First-principles data

ordered Hg0.25Zn0.75S0.25Te0.75 (R3m, rhombohedral)
functional: GW (G0W0 from HSE06)
computed band gap: 0.8 eV

Ba2CrSbO6 (Fm-3m, cubic)
functional: PBE0
computed band gap: 3.5 eV

KAlSiO4 (I-4, tetragonal), +3.6% biaxial strain in the (110) plane
functional: DFT-PBEsol
computed band gap: 4.4 eV

aluminum tetraoxycarbide (I-4, tetragonal)
functional: GW (G0W0 from HSE06)
computed band gap: 5.8 eV